DFT results

## crystalline AgPd–a-Al<sub>2</sub>O<sub>3</sub> interface
DFT (r2SCAN) results
remark: a learned potential made the glass; this method failed its lab check
effective work function: 4.883 eV

## cubic AlAs(110)/tetragonal HgCdTe<sub>2</sub>(100) [zincblende (110)]
r2SCAN+rVV10 with HSE06 band edges results
valence offset (film less substrate): -0.35 eV
conduction offset (film less substrate): 1.20 eV

## I-42d ZnSnAs2(110) on P-4m2 AlInP2(100) [zincblende (110)]
r2SCAN+rVV10 with HSE06 band edges results
remark: not checked against measurements
valence offset (film less substrate): 0.79 eV
conduction offset (film less substrate): -0.75 eV

## V<sub>3</sub>Pt contact to c-BN(110)
r2SCAN with HSE06 band edges results
remark: this method failed its lab check
electron barrier: 2.93 eV
hole barrier: 2.85 eV

## CuZn(110)/Zr-terminated aluminium diboride-type ZrB<sub>2</sub>(0001) interface
r2SCAN+rVV10 results
work of separation: 3.78 J/m²
work of adhesion (at most twice the metal's surface energy): 3.23 J/m²
contact angle: 0 degrees
spacing: 2.39 Å

## Al0.875Ga0.125P/Al0.1875Ga0.8125P on GaP(001)
HSE06 + SOC results
electron barrier from the first layer into the second: 0.438 eV
hole barrier from the first layer into the second: -0.408 eV
theoretical first layer's gap: 2.203 eV
theoretical second layer's gap: 2.233 eV

## hexagonal ZrNi<sub>3</sub>(10-10) deposited on orthorhombic GeS(100)
r2SCAN+rVV10 results
shortest distance across: 2.27 Å
interface dipole: -0.26 eV

## Ba<sub>0.5</sub>Pb<sub>0.5</sub>ZrO<sub>3</sub>/Ba<sub>0.5</sub>Pb<sub>0.5</sub>Hf<sub>0.75</sub>Ge<sub>0.25</sub>O<sub>3</sub>, strained to Ba<sub>0.5</sub>Pb<sub>0.5</sub>Hf<sub>0.75</sub>Ge<sub>0.25</sub>O<sub>3</sub> (001)
a dielectric-dependent hybrid + SOC results
remark: this method failed a lab check: barrier for electrons
electron barrier from the first layer into the second: -0.064 eV

## ScRh contact to β-Ga<sub>2</sub>O<sub>3</sub>(001)
DFT (r2SCAN) results
interface energy: -2.33 J/m²

## hexagonal Ta<sub>2</sub>GaC(0001) deposited on orthorhombic Ag<sub>2</sub>SeO<sub>4</sub>(001)
r2SCAN+rVV10 results
shortest distance across: 2.03 Å
interface dipole: -0.30 eV

## TiSi on Si(001), with segregated H
DFT (r2SCAN) results
interface energy: 1.52 J/m²

## Ag<sub>3</sub>Pt–a-SiO<sub>2</sub> interface
r2SCAN with HSE06 band edges results
remark: a learned potential made the glass; doubtful
hole barrier: 5.247 eV